Computed values

formula & system & theory & remark & ¹⁷O quadrupole coupling C_Q (eQV_zz/h) [MHz] & electric-field-gradient (EFG) asymmetry η \\
\hline
amorphous InGaZnO4 of low density (5.53 g/cm³) & O atom (neighbours Ga at 1.85 Å (which has 4 O), Ga at 1.88 Å (4 O), Zn at 2.05 Å (5 O); 2.61 Å from the defect) at interstitial H (charge -1; as H on metal; nearest metals Ga at 1.7 Å, Ga at 2.0 Å, Zn at 2.9 Å, Ga at 2.9 Å and Ga at 3.4 Å) & HSE06 on r2SCAN geometries & such values missed their lab check; a learned potential made the glass; usually not the lowest form at this charge; includes a lasting rearrangement of the glass & 4.61 & 0.45 \\